{"formula": "OH adsorbed on PF3-precovered Ir(111) with 2.9 PF3 per nm²", "case": "1.03 nm² cell", "xc": "r²SCAN+rVV10//rev-vdW-DF2", "remark": "the same calculation in rev-vdW-DF2 missed its lab check on clean surfaces", "E_f (vs. H2O(g), H2(g)) [eV]": 0.07, "adsorption energy difference from the bare surface (positive if weaker) [eV]": -0.03}
{"formula": "[CH3][N]1[SiH]2[N]([CH3])[C]12[CH3] adsorbed on Ni/Si-terminated NiSi(010) (axes b < a < c)", "xc": "RPBE//rev-vdW-DF2", "remark": "the same calculation in rev-vdW-DF2 missed its lab check; a pose with a barely broken bond is lower; some starts fell apart, so it may be short-lived", "binding energy to the surface (negative if bound) [eV]": -1.53, "formation energy with CH4(g), NH3(g), SiH4(g) and H2(g) as reference species [eV]": 4.76}